DFT (r2SCAN) gives O13 Pb3 V4 [No. 143] a theoretical density of 5.37 g/cm3, a formation energy with respect to competing phases of 48 meV/atom and a cohesive energy of 5.40 eV per atom.
DFT (r2SCAN) gives Cs1 F3 Pb1 [No. 161] a theoretical density of 5.97 g/cm3, a formation energy with respect to competing phases of -15 meV/atom and a cohesive energy of 3.93 eV per atom. In experiments on Cs1 F3 Pb1 (Pm-3m), the density is 6 g/cm³.